At the r2SCAN+U level, low-temperature libethenite (Cu₂PO₅H) shows a magnetic moment of 0.00 μB/atom. According to r2SCAN+U, PaCrLi₄O₆ [C2, no. 5] has a magnetic moment of 0.00 μB/atom. According to r2SCAN+rVV10, PuRb₃Cl₆ [P2₁/c, no. 14] has a magnetic moment of 0.50 μB/atom. At the r2SCAN+rVV10 level, VHf₂Te₆ [C2/m, no. 12] shows a magnetic moment of 0.00 μB/atom.